DFT results

Fe1 Pd2 Zn1 (space group I4/mmm), up-up-down-down magnetic structure by rVV10 => mean density of states in a window of roughly ±0.4 eV centred on E_F 0.762 states/eV per atom, highest spin magnetic moment among all atomic sites 3.103 μB
ordered NbSe0.75S1.25 (space group Cm), Cm ordering, 58% unlike pairs by HSE06+D3(BJ) => mean density of states in a window of roughly ±0.4 eV centred on E_F 0.434 states/eV per atom
HfMo2SnS8 (space group P2/m), at 4 GPa by rev-vdW-DF2 => mean density of states in a window of roughly ±0.4 eV centred on E_F 0.314 states/eV per atom
Ag1 Cu2 S8 Ti3 (space group R-3m) by LDA => mean density of states in a window of roughly ±0.4 eV centred on E_F 0.420 states/eV per atom
Al1 Ga1 N1 Sb1 (space group Pmc21) by GGA-PBEsol => mean density of states in a window of roughly ±0.4 eV centred on E_F 0.231 states/eV per atom
C8H6N2O2Te4 (space group P-1) by v2-sregTM => mean density of states in a window of roughly ±0.4 eV centred on E_F 0.092 states/eV per atom
ordered Ta1.25Nb0.75MnIn (space group I4mm), under 5 GPa pressure by GGA-PBEsol => mean density of states in a window of roughly ±0.4 eV centred on E_F 0.705 states/eV per atom
C3 Nb5 Ta1 Te6 (space group Cm), fixed TaNb5C3Se6 cell by r2SCAN+D3(BJ) => mean density of states in a window of roughly ±0.4 eV centred on E_F 0.275 states/eV per atom, ν_H 0.287